gas-phase protolysis Rh(hfac)(CO)2 + (CH3)2NNH2 → Rh(CH3N(CH3)NH)(CO)2 + Hhfac, Hhfac: hexafluoroacetylacetone (enol), hfac: hexafluoroacetylacetonate by r2SCAN-D4 on a saddle from the learned potential OrbMol-v2 (remark: not checked against measurements; DFT didn't confirm this saddle) -> electronic energy of the transition state for step 2 of 2 on the singlet pathway relative to the separated reactants 10.4 kJ mol⁻¹
formation of Co(NH2)2Cl2 from CoCl2 and N2H4 by gas-phase oxidative addition by ωB97M-V on a saddle from the learned potential OrbMol-v2 (remark: not checked against measurements; DFT didn't confirm this saddle) -> transition-state electronic energy relative to the separated reactants (quartet path, step 2 of 2) 115.6 kJ/mol, transition-state electronic energy relative to the separated reactants (sextet path) 414.8 kJ/mol
formation of Ru(NH2)2Cl4 from RuCl4 and N2H4 by gas-phase oxidative addition by PW6B95-D3(BJ) on a saddle from the learned potential OrbMol-v2 (remark: not checked against measurements; DFT didn't confirm this saddle; a ground state's spin is unsure) -> electronic energy of the transition state for step 2 of 2 on the singlet pathway relative to the separated reactants 106.1 kJ mol⁻¹
protonolysis reaction RhH(CO)4(g) + CH3SH(g) → Rh(CH3S)(CO)4(g) + H2(g) by PBE0-D3(BJ) on a saddle from the learned potential OrbMol-v2 (remark: not checked against measurements; DFT didn't confirm this saddle) -> electronic energy of the singlet transition state relative to the separated reactants 273.9 kJ mol⁻¹
gas-phase formation of Ta(C2H5)(CH3)3Cl and Zn(C2H5)Cl from Ta(CH3)3Cl2 and Zn(C2H5)2 via ligand exchange by ωB97M-V on a saddle from the learned potential OrbMol-v2 (remark: not checked against measurements; DFT didn't confirm this saddle) -> electronic energy of the singlet transition state relative to the separated reactants 8.5 kJ mol⁻¹
gas-phase reaction WF6 + Si(OH)3(Si(OH)3) → W(Si(OH)3)F5 + SiF(OH)3, second reactant: a molecular model of an oxygen vacancy, which is an Si-Si bond; surface modeled: silica by r2SCAN-D4 on a saddle from the learned potential OrbMol-v2 (remark: not checked against measurements; DFT didn't confirm this saddle) -> electronic energy of the singlet transition state relative to the separated reactants 100.1 kJ mol⁻¹
gas-phase formation of RuOClF3 and SiH2ClF from RuOF4 and SiH2Cl2 via ligand exchange by ωB97M-V on a saddle from the learned potential OrbMol-v2 (remark: not checked against measurements; DFT didn't confirm this saddle) -> electronic energy of the transition state for step 1 of 2 on the singlet pathway relative to the separated reactants 16.6 kJ mol⁻¹
formation of Ir(SiH3)2Cl3 from IrCl3 and Si2H6 by gas-phase oxidative addition by PW6B95-D3(BJ) on a saddle from the learned potential OrbMol-v2 (remark: not checked against measurements; DFT didn't confirm this saddle; strong spin-orbit coupling is left out) -> electronic energy of the singlet transition state relative to the separated reactants -102.6 kJ mol⁻¹